{"compound": "GeSi9", "space_group": "No. 119", "system": "+0.8% uniaxial strain along [100]", "method": "DFT (PBEsol)", "mean atomic volume [Å^3/atom]": 20.4}
{"compound": "ZrSiGe2", "space_group": "No. 160", "method": "DFT (PBEsol)", "mean atomic volume [Å^3/atom]": 24.4}